First-principles data

formula	space group	case	method	result
corundum-type Ti2O3	R-3c	(0001) surface, 9.3 Å film	PBE	surface energy 1.54 J/m2
ScAlN₂	P4/mmm	Nᵢ[0] defect, 32-atom supercell	PBE	computed widest gap near the Fermi level 0.335 eV; computed gap between filled and empty levels 0.000 eV